Computed values

formula & case & functional & remark & result \\
\hline
wurtzite GaN co-doped with Be (8.33% of cation sites) and Sn (8.33% of cation sites) & zero pressure, single Ga40Be4Sn4N48 SQS realization, uniform (no nucleation or domain walls) switching through the layered hexagonal structure & HSE06 on r2SCAN+rVV10 geometries & - & calculated band gap (at the transition state) 2.32 eV \\
vacancy-compensated La-doped Pca2₁ HfO2, La on 6.25% of cation sites and vacancies on 1.56% of O sites & in-plane cell vectors of the polar phase's (001) plane scaled by +2% biaxial strain, own orientation of lowest energy, one special quasi-random Hf30La2O63 cell & HSE06 on r2SCAN+rVV10 geometries & not checked against measurements & calculated band gap (counting any defect levels) 5.10 eV \\
polar Pca2₁ phase of Hf0.5Zr0.5O2 doped with N on 3.12% of anion sites and compensated by vacancies on 1.56% of O sites & in-plane cell vectors of the polar phase's (001) plane scaled by -2% biaxial strain, own orientation of lowest energy, one special quasi-random Hf16Zr16O61N2 cell & HSE06 on r2SCAN+rVV10 geometries & not checked against measurements & calculated band gap (counting any defect levels) 4.73 eV \\
vacancy-compensated Ga-doped Pca2₁ ZrO2, Ga on 6.25% of cation sites and vacancies on 1.56% of O sites & (001) epitaxial film, biaxial strain of +1%, alloy modelled by one Zr30Ga2O63 SQS, spatially uniform switching by oxygen transit through the metal planes, via Pbcm & HSE06 on r2SCAN+rVV10 geometries & - & calculated band gap (at the transition state) 4.82 eV \\
bilayer of GaSe-type Ga2SeTe (Se-Ga-Ga-Te from the bottom) on SnSe2 in AbC BccB stacking & stacking notation starts at the bottom, capitals mark anions, common in-plane lattice imposed on the layers & LDA & not checked against measurements; rough, as the gap is nearly or fully closed & calculated band gap 0.01 eV \\
ZnS (wurtzite), Ca content 4.17% of cation sites & 0 GPa, Zn46Ca2S48 quasirandom supercell, single configuration & r2SCAN+rVV10 & the same calculation in HSE06 missed its lab check & calculated band gap (counting any defect levels) 2.78 eV \\
t-phase HfO2 (P42/nmc) with 6.25% Gd (cation-site basis) and 1.56% compensating O vacancies (O-site basis) & in-plane cell vectors of the polar phase's (111) plane scaled by -3% biaxial strain, own orientation of lowest energy, one special quasi-random Hf30Gd2O63 cell & r2SCAN & not checked against measurements; the tetragonal cell is distorted, and is tetragonal only on average; 4f levels left out & calculated band gap (counting any defect levels) 4.30 eV \\
ZrO2 (orthorhombic, Pca21, polar) with 1.56% of the anions replaced by N and 1.56% by Cl & unstrained Zr32O62NCl supercell & r2SCAN & not checked against measurements & calculated band gap (counting any defect levels) 4.13 eV \\